Computed values

crystal  space group  theory  volume per atom [Å3/atom]
tetragonal Mo2Si  I4/mcm  mBEEF  14.2